Task: estimate the OFR2 result for cerium nickel aluminum silicide (CeNiAlSi3) (space group Cmcm) (remark: doubtful: it includes the strain energy of another functional's geometry).
Answer: alloy formation enthalpy from the Cmcm parent compounds CeNiAl4 and CeNiSi4 -10.55 meV per atom

Q: What does HSE06 give for Ce2Ni2Al3Si5 (space group Cm)?
A: The alloy formation enthalpy from the Cmcm parent compounds CeNiAl4 and CeNiSi4 is -17.80 meV per atom.